Computed values

Mg2Pt3O8 in No. 186; r2SCAN meta-GGA; bulk elastic modulus: 145 GPa
Mg13Ir3 in No. 167; r2SCAN meta-GGA; bulk elastic modulus: 65 GPa
KAu3In4 in No. 12; r2SCAN meta-GGA; bulk elastic modulus: 53 GPa
Mn2ZnGa in No. 123; r2SCAN meta-GGA; bulk elastic modulus: 90 GPa
Bi2O2(SO4) in No. 15; r2SCAN meta-GGA; bulk elastic modulus: 92 GPa
Cu2FeO2(BO3) in P21/c; r²SCAN+U; bulk elastic modulus: 152 GPa
MnGa2 in No. 123; r2SCAN meta-GGA; bulk elastic modulus: 84 GPa
SrScIO6 in No. 149; r2SCAN meta-GGA; bulk elastic modulus: 92 GPa
MgZnS2 in No. 33; r²SCAN+rVV10; bulk elastic modulus: 70 GPa
HfIn in No. 123; r2SCAN meta-GGA; bulk elastic modulus: 107 GPa
Ca4MnO5 in No. 87; r²SCAN+U; bulk elastic modulus: 123 GPa
BaAgTeF in P4/nmm; r²SCAN+rVV10; bulk elastic modulus: 49 GPa
Mg30FeVO32 in P4/mmm; r²SCAN+U; bulk elastic modulus: 168 GPa
Au2HgGa2 in P63/mmc; r2SCAN meta-GGA; bulk elastic modulus: 80 GPa
TiGe4O10 in No. 2; r2SCAN meta-GGA; bulk elastic modulus: 248 GPa
LiBSe2 in No. 122; r²SCAN+rVV10; bulk elastic modulus: 60 GPa